## SnSi2Ge3 (space group P3m1)
DFT (PBE) results
elastic tensor component C44: 38.73 GPa

## triclinic Al3 Ga1 N6 Y2 (space group P1)
DFT (PBEsol) results
cell volume per atom: 13 Å³/atom

## cubic B1 Ga3 P4 (space group P-43m)
DFT (LDA) results
electron effective mass m*: 0.29 m0

## rhombohedral Bi1 Lu2 P1 (11-20) surface (space group R-3m), 4.0 Å thin film
DFT (PBEsol) results
EA: 3.8 eV

## trigonal C2 Si1 Ti1 (11-20) surface (space group P3m1), 9.7 Å thin film
hybrid DFT (HSE06) results
calculated lowest direct bandgap: 1.752 eV

## Ge4SnSiN8 (space group R3m)
DFT (PBEsol) results
density ρ: 6.383 g/cm3
nearest-neighbor distance averaged over all atoms: 1.901 Å
a: 5.852 Å
unit cell dimension c: 14.46 Å
mean bond length at the Si site for 4-fold coordination: 1.826 Å
mean bond length at the Sn site for 4-fold coordination: 2.101 Å

## PbCl2-type ThS2 (space group Pnma), As substituting for S (12-fold site), 1 in 16
DFT (PBEsol) results
remark: doubtful
net spin magnetization integrated over the cell: 0.165 Bohr magnetons
largest atomic spin magnetic moment: 0.045 Bohr magnetons

## monoclinic Cd4 Mg3 Se3 Te5 Zn1 (space group Pm)
DFT (r2SCAN) results
mean bond length at the Zn site for 4-fold coordination: 2.604 Å
mean bond length at the Mg site for 4-fold coordination: 2.706 Å